Simulation summary

PBEsol on HSE06 geometries gives a substitutional Fe impurity at the Zr site (Fe<sub>Zr</sub>) in monoclinic ZrO<sub>2</sub> (charge -1, spin 5/2, about C1 symmetry, nucleus: Zr with 7 O at 2.03 to 2.31 Å, 3.83 Å from the atom with the most spin) (remark: hardly checked against measurements for such a metal; the isotropic part is numerically unsure by about 3 MHz; the isotropic part lacks core polarization) an isotropic hyperfine parameter a for zirconium-91 of -4.16 MHz.